{"compound": "reaction Rh(EtCp)(cod)* → Rh(cyclo[C(CHCH3)CHCHCHCH])(cod)* + H* on Rh(211) precovered with 1.1 (EtCp) per nm²", "system": "1.78 nm² cell, cod: 1,5-cyclooctadiene", "method": "harmonic transition-state theory on rev-vdW-DF2", "remark": "this method missed its lab check on clean surfaces' barriers; may be too fast, as any rise to the separated fragments isn't counted", "log10 of the reactive sticking probability at 300 °C, assuming no blocking by the layer": 0.0}
{"compound": "the reaction CH3OH* → CH2OH* + H* on Ru(0001) precovered with 11.8 F per nm²", "system": "1.02 nm² cell", "method": "harmonic transition-state theory on rev-vdW-DF2", "remark": "this method missed its lab check on clean surfaces' barriers; the barrier may be too high, as the path starts above the reactants' lowest state; any barrier to entering the layer is left out", "log10 of the reactive sticking probability at 300 °C, assuming no blocking by the layer": -4.4}
{"compound": "H₂* dissociation to 2 H* on N(CH₃)₂/Mo(110) at a coverage of 4.5 N(CH₃)₂/nm²", "system": "in-plane cell area 1.12 nm²", "method": "harmonic transition-state theory on rev-vdW-DF2", "remark": "this method missed its lab check on clean surfaces' barriers; the layer rearranges into a higher form than its reference, and a lower one may exist; any barrier to entering the layer is left out; no saddle, as the path falls straight to the products", "log10 of the reactive sticking probability at 300 °C, assuming no blocking by the layer": -1.1}
{"compound": "elementary step Ir(acac)3* → Ir(CH₃C(O)CC(CH₃)O)(acac)2* + H* on Ir(111) with 11.2 Al nm⁻² preadsorbed", "system": "1.61 nm² cell, acac: acetylacetonate", "method": "harmonic transition-state theory on RPBE//rev-vdW-DF2", "remark": "the surface itself rearranges; the layer rearranges into a higher form than its reference, and a lower one may exist; the search may have missed a lower arrangement of the layer; may be too fast, as any rise to the separated fragments isn't counted", "log10 of the reactive sticking probability at 300 °C": -25.1}